Simulation summary

Crystal; Space group; Theory; Calculated band gap [eV]
K2Pa2PuTe6; C2/m; DFT-HSE06; 0.45
K2CeCdO4; P2/m; DFT-HSE06; 3.82